Cd4O2Rb4SSe3 (space group P1) was studied in r2SCAN, where its harmonic average of the effective mass of holes over crystal directions equals 0.716 m_e and its E_mix (ref. Rb2Cd2OSe2 and Rb2Cd2OS2, both C2/m) equals 1.560 meV atom⁻¹.
Co3IrSb4P4 (space group P1) was studied in SCAN (remark: doubtful: it includes the strain energy of another functional's geometry), where its formation energy per atom equals -0.41 eV atom⁻¹.
Within HSE06, a neutral oxygen-site vacancy (v_O) (1-fold site) in BaScV2O8 (barium scandium vanadium oxide) (space group P-3m1) (36-atom cell, μi = μi(pure element)) (remark: doubtful: it includes the strain energy of another functional's geometry) is found to have a formation enthalpy of -2.74 eV.
Within HSE06, an ultrathin sheet of Cl2CrO2Tl (space group Pmm2) (N = 2 layers) is found to have a maximum local spin moment of 2.927 μB.
A phosphorus-on-oxygen substitution (P_O) (next to 2 Ca and 4 Sr) in SrCaO2 (strontium calcium oxide) (space group P4/mmm) (substituted fraction x = 1/16) was studied in optB88-vdW, where its net magnetic moment of the simulation cell (spin only) equals 0.998 μB and its maximum local spin moment equals 0.318 μB.
The (110) facet of Sc-Ru-Ni compound Sc3Ru2Ni (space group P4/mmm) (4.5 Å thick film) was studied in WC (remark: doubtful: it includes the strain energy of another functional's geometry), where its surface energy equals 2.00 J/m^2.
the Ti-Cu compound TiCu8 (space group I4/mmm) was studied in HSEsol, where its DOS near EF (about ±0.2 eV) equals 0.488 states/eV per atom.
Within r2SCAN+rVV10, the Sc-Ni-Zn compound Sc3NiZn2 (space group P2/m) is found to have a DOS near EF (about ±0.4 eV) of 0.660 states/eV per atom.
A lead-on-calcium substitution (Pb_Ca) (site 2 of 2) in Ca3V2O8 (calcium vanadium oxide) (space group C2/m) (substituted fraction x = 1/12) was studied in SOGGA (remark: doubtful: it includes the strain energy of another functional's geometry), where its substitutional energy equals 4.24 eV.
Within HISS, a neutral lead-site vacancy (V_Pb) in F2O9Pb2Ti4 (space group C2/m) (periodic cell with 34 atoms) is found to have a calculated energy gap between occupied and unoccupied states of 2.713 eV.
Al2InPSb2 (11-20) (space group P3m1) (6.4 Å thick film) was studied in HISS, where its calculated band-gap energy equals 0.95 eV.
A nitrogen-on-oxygen substitution (N_O) (5-fold site) in CaPdO3 (calcium palladium oxide) (space group Cmcm) (substituted fraction x = 1/30) was studied in r2SCAN+D3(BJ), where its net magnetic moment of the simulation cell (spin only) equals 1 μB and its maximum local spin moment equals 0.717 μB.